Q: What does r²SCAN on HSE06 geometries give for a magnesium-for-silicon substitution in 4H-SiC (4H polytype, charge -1, spin 1/2, on the quasi-cubic site of Si, about Cs symmetry, nucleus: C with 4 Si at 1.87 to 1.90 Å, 6.4 Å from the atom with the most spin, mean of 2 alike) (remark: in a test radical the isotropic part was over 25% off the all-electron value)?
A: The ¹³C Fermi contact term a is 4.47 MHz and the dipolar ¹³C hyperfine coupling constant T (A∥ = a_iso + 2T) is 3.03 MHz.